DFT results

Compound  Space group  System  Theory  Result
Ti₂SrBa₂O₇  I4/mmm, no. 139  -  HSE  electronic contribution to the dielectric constant 4.58; wavenumber of the lowest optical phonon at the Γ point -123 1/cm; ω_max(Γ) with LO–TO splitting 764 1/cm
Sn₄Se₄Br  I4/m, no. 87  -  r²SCAN+rVV10  transport spin polarisation P_t (negative for minority spin) 0.00 %; RMS Fermi velocity v_F,rms 5.96 10⁵ m/s; ω_p,min over all directions 1.67 eV; bulk resistivity times mean free path, ρ_0λ 33.5 10⁻¹⁶ Ω m²; ρλ along the best axis 14.5 10⁻¹⁶ Ω m²; ρλ along the worst axis 97.9 10⁻¹⁶ Ω m²
BaSr2Ga4  Immm  -  r²SCAN  cell volume per atom 30.3 Å3/atom
Mo₂Bi₃AsO₁₂  P1, no. 1  -  r²SCAN  cell volume per atom 14.0 Å3/atom
Y3Cu5  Cmcm  (021) surface  r²SCAN  work function 3.15 eV
Ta₂Bi₄O₁₁  P1̄, no. 2  -  HSE  electronic contribution to the dielectric constant 5.20; wavenumber of the lowest optical phonon at the Γ point 43 1/cm; ω_max(Γ) with LO–TO splitting 917 1/cm
Ca₃BO₃P  P6₃/mmc, no. 194  -  r²SCAN+rVV10  shear modulus 50 GPa; Young's modulus E 123 GPa
NiTh₂Si₃  P6̄m2, no. 187  -  r²SCAN  density 8.47 g/cc; formation energy with respect to competing phases 67 meV/atom; cohesive energy 5.90 eV/atom; D(E_F) 0.27 per eV per atom
Ta₃LiO₈  C2/c, no. 15  -  HSE  net magnetic moment μ 0.00 Bohr magnetons per atom
PtSbTe  P2₁3, no. 198  compare: mixture  RPBE against the same mixture relaxed again  ΔE_RPBE vs. competing-phase mixture 53 meV/atom
SrGeB₂O₆  R3̄, no. 148  -  Boltzmann equation in the hybrid HSE06  relative weight of the Wigner coherence term in κ_lat at 300 K (BTE with the HSE06 hybrid functional) 2.48 %; ratio of largest to smallest principal lattice thermal conductivity at 300 K from the phonon Boltzmann equation at the HSE06 level 1.73; LTC in the most thermally resistive direction at 300 K from the phonon Boltzmann equation at the HSE06 level 6.43 W m-1 K-1; mean ratio of phonon linewidth to phonon frequency at 300 K from the Boltzmann equation with HSE06 force constants 1.30 %; average lattice thermal conductivity at 300 K (HSE06) 9.54 W m-1 K-1
InNa₃O₃  P1̄, no. 2  -  perturbation theory (r²SCAN)  high-frequency dielectric constant used as input to AMSET 3.1